DFT results

We ran harmonic transition-state theory on r²SCAN+rVV10//rev-vdW-DF2 on the reaction Ru(acac)2(CO)2* → Ru(acac)2(CO)* + CO* on Ru(0001) precovered with 1.3 acac per nm² (1.59 nm² cell, acac: acetylacetonate) (remark: the same calculation in rev-vdW-DF2 missed its lab check on clean surfaces' barriers; any barrier to entering the layer is left out; may be too fast, as any rise to the separated fragments isn't counted) and found that its log10(s$_r$) at 300 °C, with s$_r$ the reactive sticking coefficient without blocking by the layer is 0.0.
We ran harmonic transition-state theory on RPBE//rev-vdW-DF2 on *SiH$_2$Cl$_2$ → *SiH$_2$Cl + *Cl over Rh(211) (remark: it probably has a faster way to split; the saddle is mainly another motion than the bond's breaking; further bonds break past the saddle) and found that its common logarithm of the reaction probability per molecule striking the surface from the gas at 300 °C is -5.6.
When the reaction H2O* → OH* + H* on Mo(110) precovered with 10.7 F per nm² (1.12 nm² cell) is calculated with harmonic transition-state theory on RPBE//rev-vdW-DF2 (remark: the layer has a lower arrangement that the search missed; the barrier may be too high, as the path starts above the reactants' lowest state; any barrier to entering the layer is left out), the log10(s$_r$) at 300 °C, with s$_r$ the reactive sticking coefficient without blocking by the layer is -7.6.